1. Ba3Zn2Ga4 in P-6m2: r2SCAN meta-GGA electron occupation of the 5p subshell per barium atom 6.0, centre of gravity of the occupied Ba 5p states with respect to the Fermi energy -13.80 eV, electron occupation of the 3d subshell per zinc atom 10, centre of gravity of the occupied Zn 3d states with respect to the Fermi energy -7.22 eV, electron occupation of the 4s subshell per gallium atom 1.3, centre of gravity of the occupied Ga 4s states with respect to the Fermi energy -6.13 eV
2. monoclinic thallium copper fluoride TlCu₂F₄ in C2/c: r2SCAN+U electron occupation of the 2p subshell per fluorine atom 5.7, VBM-referenced center of mass of the occupied F 2p partial DOS -5.14 eV
3. monoclinic Hf₄Nb₂C₃P₃ in C2/c: r2SCAN meta-GGA electron occupation of the 5d subshell per hafnium atom 3.0, electron occupation of the 4d subshell per niobium atom 4.1, centre of gravity of the occupied Nb 4d states with respect to the Fermi energy -3.20 eV, electron occupation of the 2p subshell per carbon atom 3.3, centre of gravity of the occupied C 2p states with respect to the Fermi energy -3.64 eV, electron occupation of the 3p subshell per phosphorus atom 3.7
4. tetragonal calcium lanthanum selenide Ca₃LaSe₄ in I4/mmm: r2SCAN+rVV10 electron occupation of the 5d subshell per lanthanum atom 2.2, electron occupation of the 4f subshell per lanthanum atom 0.2, centre of gravity of the occupied La 4f states with respect to the Fermi energy -3.50 eV, electron occupation of the 4p subshell per selenium atom 5.1, centre of gravity of the occupied Se 4p states with respect to the Fermi energy -4.35 eV
5. monoclinic copper indium zirconium selenide CuInZrSe₃ in P2₁/m: r2SCAN meta-GGA electron occupation of the 3d subshell per copper atom 9.7, VBM-referenced center of mass of the occupied Cu 3d partial DOS -2.49 eV, electron occupation of the 5s subshell per indium atom 1.9, VBM-referenced center of mass of the occupied In 5s partial DOS -3.45 eV, electron occupation of the 5p subshell per indium atom 0.9, electron occupation of the 4d subshell per zirconium atom 2.7
6. hexagonal Hf₃Ti₂Ir₃ intermetallic in P6₃/mcm: r2SCAN meta-GGA electron occupation of the 5d subshell per hafnium atom 3.0, centre of gravity of the occupied Hf 5d states with respect to the Fermi energy -2.49 eV, electron occupation of the 3d subshell per titanium atom 2.9, centre of gravity of the occupied Ti 3d states with respect to the Fermi energy -2.06 eV, electron occupation of the 5d subshell per iridium atom 7.9, centre of gravity of the occupied Ir 5d states with respect to the Fermi energy -3.37 eV
7. orthorhombic gallium germanide Ga₈Ge in Fmmm: r2SCAN meta-GGA electron occupation of the 4p subshell per germanium atom 2.5, centre of gravity of the occupied Ge 4p states with respect to the Fermi energy -3.49 eV
8. kagome FeGe: r2SCAN meta-GGA electron occupation of the 3d subshell per iron atom 6.8, centre of gravity of the occupied Fe 3d states with respect to the Fermi energy -2.98 eV, electron occupation of the 4s subshell per germanium atom 1.5, centre of gravity of the occupied Ge 4s states with respect to the Fermi energy -9.42 eV, electron occupation of the 4p subshell per germanium atom 2.9, centre of gravity of the occupied Ge 4p states with respect to the Fermi energy -4.09 eV